First-principles data

Mn$_5$Ge (No. 65) by r2SCAN -> ε″ (interband, 3 eV) 14, ε″ (interband, 5 eV) 10
Sc$_3$P$_2$Se (No. 164) by r2SCAN -> ε″ (interband, 0.5 eV) 1.8, ε″ (interband, 0.75 eV) 24, ε″ (interband, 1 eV) 9.9, ε″ (interband, 1.25 eV) 4.4, ε″ (interband, 1.5 eV) 4.1, ε″ (interband, 2 eV) 7.0
LaRh$_2$PdB (No. 123) by r2SCAN -> ε″ (interband, 0.5 eV) 9.4, ε″ (interband, 0.75 eV) 12, ε″ (interband, 1 eV) 15, ε″ (interband, 1.25 eV) 19, ε″ (interband, 1.5 eV) 23, ε″ (interband, 2 eV) 27
Cu$_2$Zn (No. 65) by r2SCAN -> ε″ (interband, 3 eV) 9.6, ε″ (interband, 5 eV) 5.6
PrNi$_2$Sb$_2$ (No. 139) by r2SCAN -> ε″ (interband, 0.5 eV) 27, ε″ (interband, 0.75 eV) 32, ε″ (interband, 1 eV) 27, ε″ (interband, 1.25 eV) 23, ε″ (interband, 1.5 eV) 19, ε″ (interband, 2 eV) 16
Ba3Ir2Sn4 (C2/m) by r2SCAN -> ε″ (interband, 3 eV) 10, ε″ (interband, 5 eV) 7.4
HfMnRh$_2$ (No. 225) by r2SCAN -> ε″ (interband, 3 eV) 15, ε″ (interband, 5 eV) 14
Zr$_2$Ni$_4$ZnAl (No. 164) by r2SCAN -> ε″ (interband, 0.5 eV) 63, ε″ (interband, 0.75 eV) 39, ε″ (interband, 1 eV) 23, ε″ (interband, 1.25 eV) 20, ε″ (interband, 1.5 eV) 20, ε″ (interband, 2 eV) 14
LaIrBN (No. 129) by r2SCAN -> ε″ (interband, 3 eV) 12, ε″ (interband, 5 eV) 8.3
Y$_3$Mg$_3$AgZn$_2$ (No. 189) by r2SCAN -> ε″ (interband, 3 eV) 7.8, ε″ (interband, 5 eV) 5.9
B2 TmIn by r2SCAN -> ε″ (interband, 3 eV) 12, ε″ (interband, 5 eV) 3.6
LaAlSi (I41md) by r2SCAN -> ε″ (interband, 3 eV) 14, ε″ (interband, 5 eV) 8.6
Pd$_2$AgAl$_8$ (No. 12) by r2SCAN -> ε″ (interband, 0.5 eV) 60, ε″ (interband, 0.75 eV) 49, ε″ (interband, 1 eV) 43, ε″ (interband, 1.25 eV) 34, ε″ (interband, 1.5 eV) 36, ε″ (interband, 2 eV) 33
NiRh$_3$ (No. 47) by r2SCAN -> ε″ (interband, 3 eV) 16, ε″ (interband, 5 eV) 4.3
Cu$_4$InGe (No. 216) by r2SCAN -> ε″ (interband, 0.5 eV) 132, ε″ (interband, 0.75 eV) 126, ε″ (interband, 1 eV) 47, ε″ (interband, 1.25 eV) 33, ε″ (interband, 1.5 eV) 25, ε″ (interband, 2 eV) 22
TiAsTe (Immm) by r2SCAN -> ε″ (interband, 3 eV) 24, ε″ (interband, 5 eV) 9.3
TiPd$_4$Au$_4$ (No. 139) by r2SCAN -> ε″ (interband, 0.5 eV) 65, ε″ (interband, 0.75 eV) 46, ε″ (interband, 1 eV) 36, ε″ (interband, 1.25 eV) 48, ε″ (interband, 1.5 eV) 47, ε″ (interband, 2 eV) 28
Ca2Rh5Si4 (Fmmm) by r2SCAN -> ε″ (interband, 0.5 eV) 46, ε″ (interband, 0.75 eV) 27, ε″ (interband, 1 eV) 22, ε″ (interband, 1.25 eV) 19, ε″ (interband, 1.5 eV) 16, ε″ (interband, 2 eV) 12
NiCu2Zn2 (Cmmm) by r2SCAN -> ε″ (interband, 3 eV) 11, ε″ (interband, 5 eV) 6.6
Mo2AsP (Imm2) by r2SCAN -> ε″ (interband, 3 eV) 13, ε″ (interband, 5 eV) 15
MgAg$_3$Zn$_2$ (No. 123) by r2SCAN -> ε″ (interband, 3 eV) 12, ε″ (interband, 5 eV) 2.5
CuAu$_6$Sn (No. 123) by r2SCAN -> ε″ (interband, 3 eV) 8.5, ε″ (interband, 5 eV) 5.7
AuCr4S8 (F-43m) by r2SCAN -> ε″ (interband, 3 eV) 9.3, ε″ (interband, 5 eV) 5.9
GaSn (Cmcm) by r2SCAN -> ε″ (interband, 0.5 eV) 116, ε″ (interband, 0.75 eV) 105, ε″ (interband, 1 eV) 68, ε″ (interband, 1.25 eV) 50, ε″ (interband, 1.5 eV) 36, ε″ (interband, 2 eV) 26
TaNbRhAu (No. 99) by r2SCAN -> ε″ (interband, 0.5 eV) 47, ε″ (interband, 0.75 eV) 42, ε″ (interband, 1 eV) 38, ε″ (interband, 1.25 eV) 32, ε″ (interband, 1.5 eV) 23, ε″ (interband, 2 eV) 24
ScCu3Ga2 (P63/mmc) by r2SCAN -> ε″ (interband, 0.5 eV) 34, ε″ (interband, 0.75 eV) 48, ε″ (interband, 1 eV) 44, ε″ (interband, 1.25 eV) 47, ε″ (interband, 1.5 eV) 32, ε″ (interband, 2 eV) 19
La$_2$PtCuSi$_4$ (No. 38) by r2SCAN -> ε″ (interband, 0.5 eV) 73, ε″ (interband, 0.75 eV) 44, ε″ (interband, 1 eV) 34, ε″ (interband, 1.25 eV) 29, ε″ (interband, 1.5 eV) 25, ε″ (interband, 2 eV) 17
Pd$_3$Cu$_3$Au$_2$ (No. 47) by r2SCAN -> ε″ (interband, 0.5 eV) 43, ε″ (interband, 0.75 eV) 23, ε″ (interband, 1 eV) 23, ε″ (interband, 1.25 eV) 22, ε″ (interband, 1.5 eV) 20, ε″ (interband, 2 eV) 15
Ba$_2$GaGeAs (No. 59) by r²SCAN+rVV10 -> ε″ (interband, 3 eV) 8.7, ε″ (interband, 5 eV) 9.0
Ca2LaAg9 (R-3m) by r2SCAN -> ε″ (interband, 0.5 eV) 124, ε″ (interband, 0.75 eV) 73, ε″ (interband, 1 eV) 36, ε″ (interband, 1.25 eV) 19, ε″ (interband, 1.5 eV) 13, ε″ (interband, 2 eV) 7.6
CuTeSe4 (P2/c) by r²SCAN+rVV10 -> ε″ (interband, 3 eV) 10, ε″ (interband, 5 eV) 5.5
LiAgAl (No. 156) by r2SCAN -> ε″ (interband, 0.5 eV) 11, ε″ (interband, 0.75 eV) 38, ε″ (interband, 1 eV) 27, ε″ (interband, 1.25 eV) 14, ε″ (interband, 1.5 eV) 10, ε″ (interband, 2 eV) 18